Calculated properties

1. CdO (space group F-43m), -1.5% biaxial strain in the (001) plane: PET-OMat-S (machine-learned potential) lowest zone-centre optic mode frequency (negative when imaginary) 313.2 cm-1
2. LuNbO₄ (space group Pmc2₁, no. 26): MACE-MPA-0 (machine-learned potential) lowest zone-centre optic mode frequency (negative when imaginary) 77.98 cm-1
3. GeSnO₄ (space group Cmmm, no. 65): DFT (LDA) lowest zone-centre optic mode frequency (negative when imaginary) 116.2 cm-1
4. Cs2TiBrI5 (space group I4mm): DFT (LDA) lowest zone-centre optic mode frequency (negative when imaginary) 17.74 cm-1
5. HfTe₂ (space group P3̄m1, no. 164), with the lattice vectors of PdTe₂: PBE+D3(BJ) lowest zone-centre optic mode frequency (negative when imaginary) 154.9 cm-1
6. Cd₂AsBr (space group R3m, no. 160), with the lattice vectors of Cd₂AsI: PET-OMat-S+D3(BJ) (machine-learned potential) lowest zone-centre optic mode frequency (negative when imaginary) 33.42 cm-1
7. Mg₅CuO₆ (space group Cm, no. 8): SevenNet-0 (machine-learned potential) lowest zone-centre optic mode frequency (negative when imaginary) 103.5 cm-1
8. Hg₂BrI (space group I4mm, no. 107), +3% biaxial strain in (110), no Poisson relaxation: DFT-PBEsol lowest zone-centre optic mode frequency (negative when imaginary) 15.64 cm-1, ε∞ (isotropic average) 7.197, long-wavelength refractive index n∞ averaged over polarisation directions 2.683